* BaIrRhB2 (I-4m2, tetragonal): PBEsol resistivity times mean free path, ρλ (in the basal plane) 25.83 10⁻¹⁶ Ω m², Poisson's ratio (Hill average) 0.253, longitudinal speed of sound in a polycrystal 4.566 km/s, transverse speed of sound in a polycrystal 2.625 km/s, elastic Debye temperature 336.8 K
* Zr2Al (I4/mmm, tetragonal): BEEF-vdW resistivity times mean free path, ρλ (in the basal plane) 9.262 10⁻¹⁶ Ω m², resistivity times mean free path, ρλ (along c) 18.86 10⁻¹⁶ Ω m²
* BaCa2LaIr (P4/mmm, tetragonal): PBEsol resistivity times mean free path, ρλ (in the basal plane) 21.39 10⁻¹⁶ Ω m², resistivity times mean free path, ρλ (along c) 27.26 10⁻¹⁶ Ω m², Poisson's ratio (Hill average) 0.281, longitudinal speed of sound in a polycrystal 3.432 km/s, transverse speed of sound in a polycrystal 1.893 km/s, elastic Debye temperature 190.0 K
* LaAuAs (P3m1, trigonal): r2SCAN resistivity times mean free path, ρλ (in the basal plane) 22.54 10⁻¹⁶ Ω m², resistivity times mean free path, ρλ (along c) 16.85 10⁻¹⁶ Ω m²
* WCu4 (I4/mmm, tetragonal): PBEsol resistivity times mean free path, ρλ (in the basal plane) 7.568 10⁻¹⁶ Ω m², resistivity times mean free path, ρλ (along c) 17.71 10⁻¹⁶ Ω m², Poisson's ratio (Hill average) 0.333, longitudinal speed of sound in a polycrystal 4.976 km/s, transverse speed of sound in a polycrystal 2.492 km/s, elastic Debye temperature 360.9 K
* BaSrCu4 (P6/mmm, hexagonal): PBEsol resistivity times mean free path, ρλ (in the basal plane) 13.82 10⁻¹⁶ Ω m², resistivity times mean free path, ρλ (along c) 26.37 10⁻¹⁶ Ω m², Poisson's ratio (Hill average) 0.296, longitudinal speed of sound in a polycrystal 3.678 km/s, transverse speed of sound in a polycrystal 1.981 km/s, elastic Debye temperature 233.8 K
* WIr2Ga (P4/mmm, tetragonal): r2SCAN resistivity times mean free path, ρλ (in the basal plane) 11.79 10⁻¹⁶ Ω m², resistivity times mean free path, ρλ (along c) 11.20 10⁻¹⁶ Ω m²
* RuPd (P-3m1, trigonal): PBEsol resistivity times mean free path, ρλ (in the basal plane) 5.162 10⁻¹⁶ Ω m², resistivity times mean free path, ρλ (along c) 8.414 10⁻¹⁶ Ω m²
* InRhTe2 (R-3m, rhombohedral), on the lattice of AuRhTe2: r2SCAN resistivity times mean free path, ρλ (in the basal plane) 16.82 10⁻¹⁶ Ω m², resistivity times mean free path, ρλ (along c) 36.65 10⁻¹⁶ Ω m²
* Ti2MoSn (P4/mmm): r2SCAN resistivity times mean free path, ρλ (in the basal plane) 20.20 10⁻¹⁶ Ω m², resistivity times mean free path, ρλ (along c) 13.71 10⁻¹⁶ Ω m²
* WC-type MoP: MS0 resistivity times mean free path, ρλ (in the basal plane) 12.99 10⁻¹⁶ Ω m², resistivity times mean free path, ρλ (along c) 9.274 10⁻¹⁶ Ω m²
* Rh2PtIn (P4/mmm, tetragonal): r2SCAN resistivity times mean free path, ρλ (in the basal plane) 8.977 10⁻¹⁶ Ω m², resistivity times mean free path, ρλ (along c) 8.233 10⁻¹⁶ Ω m²
* Pt2CuAl (P4/mmm, tetragonal): r2SCAN resistivity times mean free path, ρλ (in the basal plane) 23.77 10⁻¹⁶ Ω m², resistivity times mean free path, ρλ (along c) 15.37 10⁻¹⁶ Ω m²
* W3Mo2Ru (P4/mmm, tetragonal): PBEsol resistivity times mean free path, ρλ (in the basal plane) 7.799 10⁻¹⁶ Ω m², resistivity times mean free path, ρλ (along c) 12.78 10⁻¹⁶ Ω m², Poisson's ratio (Hill average) 0.336, longitudinal speed of sound in a polycrystal 5.455 km/s, transverse speed of sound in a polycrystal 2.710 km/s, elastic Debye temperature 365.2 K
* Hf5Zn (P-62m, hexagonal): r2SCAN resistivity times mean free path, ρλ (in the basal plane) 64.68 10⁻¹⁶ Ω m², resistivity times mean free path, ρλ (along c) 35.34 10⁻¹⁶ Ω m², Poisson's ratio (Hill average) 0.268, longitudinal speed of sound in a polycrystal 3.826 km/s, transverse speed of sound in a polycrystal 2.155 km/s, elastic Debye temperature 258.9 K
* ZrAgCd2 (P4/mmm, tetragonal): r2SCAN resistivity times mean free path, ρλ (in the basal plane) 8.590 10⁻¹⁶ Ω m², resistivity times mean free path, ρλ (along c) 13.74 10⁻¹⁶ Ω m²
* CuRh2Pt (I4/mmm, tetragonal): PBEsol resistivity times mean free path, ρλ (in the basal plane) 8.303 10⁻¹⁶ Ω m², resistivity times mean free path, ρλ (along c) 15.16 10⁻¹⁶ Ω m², Poisson's ratio (Hill average) 0.320, longitudinal speed of sound in a polycrystal 5.299 km/s, transverse speed of sound in a polycrystal 2.728 km/s, elastic Debye temperature 382.9 K
* SrLa2Zn3 (P4/mmm, tetragonal): PBEsol resistivity times mean free path, ρλ (in the basal plane) 16.53 10⁻¹⁶ Ω m², resistivity times mean free path, ρλ (along c) 24.38 10⁻¹⁶ Ω m², Poisson's ratio (Hill average) 0.253, longitudinal speed of sound in a polycrystal 3.588 km/s, transverse speed of sound in a polycrystal 2.064 km/s, elastic Debye temperature 230.2 K
* MgRhNi2C (P4/mmm), on the lattice of MgCoNi2C: PBEsol resistivity times mean free path, ρλ (in the basal plane) 18.33 10⁻¹⁶ Ω m², resistivity times mean free path, ρλ (along c) 9.872 10⁻¹⁶ Ω m²
* TiIrGeSi (P4mm, tetragonal): r2SCAN resistivity times mean free path, ρλ (in the basal plane) 12.40 10⁻¹⁶ Ω m², resistivity times mean free path, ρλ (along c) 12.04 10⁻¹⁶ Ω m²
* Sc2SeTe (R3m): optPBE-vdW resistivity times mean free path, ρλ (in the basal plane) 22.48 10⁻¹⁶ Ω m², resistivity times mean free path, ρλ (along c) 33.85 10⁻¹⁶ Ω m²
* La2PtAu (R-3m, rhombohedral): r2SCAN resistivity times mean free path, ρλ (in the basal plane) 17.36 10⁻¹⁶ Ω m², resistivity times mean free path, ρλ (along c) 16.31 10⁻¹⁶ Ω m²
* ScIr2In (P4/mmm): r2SCAN resistivity times mean free path, ρλ (in the basal plane) 35.73 10⁻¹⁶ Ω m², resistivity times mean free path, ρλ (along c) 20.34 10⁻¹⁶ Ω m²
* NiAs-type TiAs: PBEsol resistivity times mean free path, ρλ (in the basal plane) 17.46 10⁻¹⁶ Ω m², resistivity times mean free path, ρλ (along c) 9.082 10⁻¹⁶ Ω m²